compound; space group; system; method; remark; smallest-magnitude ¹⁹F HFC tensor principal component [MHz]; ¹⁹F principal hyperfine coupling constant (intermediate in magnitude) [MHz]; ¹⁹F principal hyperfine coupling constant (largest in magnitude) [MHz]; core-polarisation correction to a_iso(¹⁹F) [MHz]
Ga1 N1; -; F-Al pair (F_i–Al_Ga), charge 0, spin 1/2, about Cs symmetry, nucleus: F with 1 Al at 1.72 Å, part of the defect, 2.1 Å from the atom with the most spin; HSE06; "this charge is never the stable one; in a test radical the isotropic part was over 25% off the all-electron value"; 265; 266; 724; -100
zircon-type HfSiO4; -; F-B pair (FO–BSi), charge +1, spin 1/2, about Cs symmetry, nucleus: F with 2 Hf at 2.10 to 2.23 Å, 1 B at 2.23 Å and 1 O at 2.39 Å, part of the defect, 2.42 Å from the atom with the most spin; HSE06; in a test radical the isotropic part was over 25% off the all-electron value; -16.0; -16.0; -22.0; 0.08
4H-SiC; -; F-Al pair (FC–AlSi), 4H polytype, charge +1, spin 1/2, on the hexagonal site of Si and the quasi-cubic site of C, about Cs symmetry, nucleus: F with 1 Si at 1.77 Å and 1 Al at 1.95 Å, part of the defect, 2.48 Å from the atom with the most spin; HSE06; "this charge is never the stable one; in a test radical the isotropic part was over 25% off the all-electron value"; 1615; 1627; 1820; -6.64
cubic Y2O3; Ia-3; F on O's site next to F on O's site, charge +1, spin 1/2, about C1 symmetry, nucleus: F with 4 Y at 2.29 to 2.42 Å, part of the defect, 2.42 Å from the atom with the most spin; HSE06; "this charge is never the stable one; in a test radical the isotropic part was over 25% off the all-electron value"; 172; 175; 254; -14.0
HfZrO4; Pc; F on O's site next to F on O's site, polar orthorhombic phase, Hf and Zr in alternate (001) planes, charge -1, spin 1/2, on the O site with 1 Hf and 2 Zr at a mean 2.11 Å and the O site with 1 Hf and 2 Zr at a mean 2.11 Å, about C1 symmetry, nucleus: F with 1 Hf at 2.11 Å and 2 Zr at 2.14 to 2.32 Å, part of the defect, 2.32 Å from the atom with the most spin; HSE06; "this charge is never the stable one; in a test radical the isotropic part was over 25% off the all-electron value"; 16.5; 19.8; 84.9; -8.59